## rhombohedral ordered In₀.₅Ga₀.₅Se (space group R3m, no. 160), gap: HSE06, wavelength: 821, thickness: 500
r²SCAN with independent particles and HSE06's gap, at 821 nm results
remark: on HSE06's gap
refractive index n (λ = 821 nm): 2.82
821 nm birefringence: 0.185

## tetragonal Nb₂Sn (space group I4/mmm, no. 139)
r²SCAN results
formation energy from the elements: -0.19 eV atom⁻¹

## monoclinic mercury(I) oxide (space group C2/c, no. 15), temperature: 600, doping: 20
r²SCAN results
two-signed Seebeck coefficient at 600 K: 0 uV/K

## LiMg4Sn2 (space group P4/mmm)
PBEsol results
average volume per atom: 23.1 Å3/atom

## rhombohedral Cu₂AlRhO₄ (space group R3̄m, no. 166), temperature: 300
Boltzmann equation in PET-MAD, on a structure that the potential relaxed and DFT didn't results
coherence fraction κC/κL at 300 K (MLIP, BTE): 1 %
relative weight of the four-phonon channel in the scattering of phonons that carry heat, from MLIP-based Boltzmann transport at 300 K: 12 %
thermal-conductivity-weighted median phonon mean free path at 300 K from the BTE with a machine-learning interatomic potential: 65.5 nm

## hexagonal Ti₂AlB₂ (space group P6̄m2, no. 187)
r²SCAN, quasi-harmonic to first order results
average linear CTE at 300 K (r2SCAN): 6.5 10⁻⁶/K
r²SCAN mean coefficient of linear thermal expansion (CLTE) between 300 and 1000 K: 8.0 10⁻⁶/K
thermodynamic Gruneisen parameter γth at T = 300 K from the r2SCAN meta-GGA: 1.27

## InSiTe3 (space group P-31m)
an independent-particle absorption spectrum (r²SCAN, shifted to HSE06's gap) results
electronic contribution to the relative permittivity at the independent-particle level: 11.72
spread of the absorption onset energy E_onset between polarisations: 0.05 eV
calculated energy of the absorption threshold above the fundamental gap: 0.65 eV

## monoclinic Li₂CaZrSe₄ (space group C2, no. 5)
DD-r²SCANH with spin-orbit coupling results
calculated energy band gap: 2.44 eV

## WSi2N4 (space group R3m)
r²SCAN results
calculated lowest direct bandgap: 2.57 eV

## triclinic NaTlB₂S₆ (space group P1, no. 1)
r²SCAN+rVV10 results
pressure dependence of the mean index of refraction d⟨n⟩/dP: 46.46 10⁻³ per GPa
maximum stress-optic coefficient: 35.26 per TPa
maximum M2 (longitudinal acoustic mode): 83.2 10⁻¹⁵ s³/kg
maximum n⁷p²/(ρv) for Brillouin scattering: 1367.8 10⁻⁹ m² s/kg

## cubic strontium indate (space group Fd3̄m, no. 227)
r²SCAN results
formation energy from the elements: -2.18 eV atom⁻¹

## hexagonal ZnAl (space group P6₃/mmc, no. 194), wavelength: 633, thickness: 10
PBEsol, for the best-conducting or the mean polarisation results
lowest plasmon energy (best-conducting or mean polarization): 14.87 eV

## cubic Na₂CuSbSe₃ (space group P2₁3, no. 198)
r²SCAN+rVV10 results
total magnetic moment per atom: 0.00 Bohr magnetons per atom

## tetragonal TiAuCd₃ (space group P4/nmm, no. 129)
r²SCAN+rVV10 results
formation energy from the elements: -0.18 eV atom⁻¹

## B2 YPd
r²SCAN results
shear modulus: 33 GPa
E-modulus: 90 GPa

## orthorhombic Sr₂SnSe₃ (space group Pnma, no. 62)
r²SCAN+rVV10 results
formation energy from the elements: -1.72 eV atom⁻¹

## monoclinic disodium cyanamide (space group C2/m, no. 12)
r²SCAN results
formation energy from the elements: -0.58 eV atom⁻¹

## orthorhombic NiGeSe (space group Pmn2₁, no. 31)
r²SCAN+rVV10 results
formation energy from the elements: -0.34 eV atom⁻¹

## monoclinic RbIBrCl (space group Cm, no. 8)
r²SCAN+rVV10 results
static k value: 9.1

## orthorhombic Mg₃Pt₃SnSb₂ (space group Imm2, no. 44)
r²SCAN results
plasma energy (minimum over polarisation directions): 5.33 eV
flat-surface absorptance averaged over the solar spectrum: 32 %
plasmonic quality factor −ε1/ε2 at 633 nm: 2.23
reflectivity R(λ = 633 nm): 77 %
daylight transmittance at a film thickness of 10 nm: 74 %

## tetragonal LaNiPb (space group I4₁md, no. 109)
r²SCAN results
average volume per atom: 25.1 Å3/atom

## MoSi (space group P4/nmm), wavelength: 633, thickness: 10
PBEsol results
plasma energy (minimum over polarisation directions): 3.50 eV
second-highest principal plasma energy divided by the highest: 1
reflectivity R(λ = 633 nm): 56 %
plasmonic quality factor −ε1/ε2 at 633 nm: 0.00
lightness L*: 79
CIELAB a*: 0.00

## monoclinic ordered HfGeTe₂.₅Se₀.₅ (space group Cm, no. 8), gap: G0W0, wavelength: 1064, thickness: 500
G0W0 from r²SCAN results
calculated G0W0 band gap used for the scissor correction of the spectrum: 0.67 eV

## monoclinic CsGaH₃ (space group C2/m, no. 12)
r²SCAN+rVV10 results
average volume per atom: 21.7 Å3/atom

## orthorhombic PbSnSe₂ (space group Pmn2₁, no. 31)
r²SCAN+rVV10 results
ρ: 7.18 g/cm3
E_hull (compound itself excluded from the hull): 20 meV/atom
cohesive energy (E_coh): 3.55 eV atom⁻¹

## rhombohedral KInZrBr₆ (space group R3, no. 146)
r²SCAN+rVV10 results
ρ: 4.18 g/cm3
E_hull (compound itself excluded from the hull): 7 meV/atom
cohesive energy (E_coh): 3.58 eV atom⁻¹

## hexagonal NaBeAs (space group P6₃/mmc, no. 194)
HSE06 results
calculated energy band gap: 1.96 eV

## Ba2AlSbO6 (space group Fm-3m)
r²SCAN results
highest hole effective mass in any crystal direction: 1.81 m_0
energy separation to the next band at the valence band maximum: 0.00 eV
min[E_CB2(k) − E_CB1(k)] for k near the CBM: 3.45 eV
minimum VB1–VB2 splitting over states near the VBM: 0.00 eV
energy separation between the CBM and the opposite-spin conduction band edge: 0.00 eV
energy separation between the VBM and the opposite-spin valence band edge: 0.00 eV

## trigonal magnesium antimonate (space group P3̄1m, no. 162)
the Bethe-Salpeter equation (on r²SCAN's bands) results
BSE-calculated electron–hole binding energy of the lowest-lying spin-singlet exciton: 0.363 eV
energy of the first bright exciton relative to the lowest singlet exciton: 0.000 meV
first bright exciton's total oscillator strength: 0.34 per nm³
polarization-maximized oscillator strength of the lowest bright excitonic transition: 1.0 per nm³
singlet–triplet energy gap ΔEST: 116.6 meV

## cubic K₂TiTeO₆ (space group Fm3̄m, no. 225)
G0W0 from r²SCAN (with r²SCAN's spin-orbit coupling added) results
calculated minimum direct band gap (G0W0+SOC): 3.50 eV
calculated offset of the smallest direct gap above the band gap in G0W0 with SOC: 0.05 eV

## rhombohedral CuInTiO₄ (space group R3m, no. 160)
r²SCAN results
maximum zone-center phonon frequency without the nonanalytic correction: 966 cm-1

## orthorhombic SrAcTl₂ (space group Amm2, no. 38)
isotropic Eliashberg theory in r²SCAN results
superconducting critical temperature Tc (isotropic Migdal–Eliashberg, r2SCAN): 0.6 K